AM05 predicts that rock-salt SiC (Fm-3m) has an electronic DOS in a window of about ±0.2 eV centered on the Fermi energy of 0.153 states/eV per atom and a mean Fermi speed of 4.923 10⁵ m/s.
Measurements on unstrained TiO2 (rutile, P42/mnm) find a band gap of 3.02 eV (indirect). HSEsol gives rutile (TiO$_2$) (uniaxial strain ∥ [001]: +1.2%) a theoretical band gap of 3.2 eV.
DFT-PBEsol gives Rb$_2$N$_2$O$_3$Se$_2$S (Pm) ((001) biaxial strain, ε = +1.6%) a conduction-band effective mass of 1.30 m₀.
In the lab, GeO2 (rutile, P42/mnm) shows a band gap of 4.68 eV. LAK predicts that GeO$_2$ (P6$_4$22) has a theoretical minimum direct band gap of 4.032 eV.
HSE06@PBE predicts that ordered Na$_{0.5}$Li$_{0.5}$Cl$_{0.5}$Br$_{0.5}$ (R3m) (uniaxial strain ∥ [0001]: -1.5%) has a theoretical band gap of 5.7 eV.
DFT-PBE predicts that Ruddlesden-Popper Sr$_2$HfO$_4$ (at 4 GPa) has an atomic volume of 15 Å³ per atom.
DFT (LDA) predicts that ordered Zr$_{0.5}$Hf$_{0.25}$Ti$_{0.25}$O$_2$ (P1) ((100) biaxial strain, ε = -0.5%) has a longest Zr–neighbour distance in the first coordination sphere of 2.226 Å and a strain along the (100) plane normal of 0.350 %.
DFT-PBEsol predicts that CaCo2ZrO6 (R32) has a cell parameter a of 5.272 Å, a cell length c of 11.98 Å, a density of 5.963 g/cm3, a mean nearest-neighbor separation of 1.935 Å, a smallest first-neighbour distance of cobalt of 1.878 Å and a longest Co–neighbour distance in the first coordination sphere of 1.907 Å.